Simulation summary

At the r²SCAN with semicore states level, an In atom (bonded to 5 O at 2.05 to 2.39 Å) in amorphous InGaZnO4 quenched at 270 K/ps (undefected host, quenched structure no. 2) (remark: such values missed their lab check, which had only other elements; a learned potential made the glass) shows a ¹¹⁵In C_Q of -271 MHz.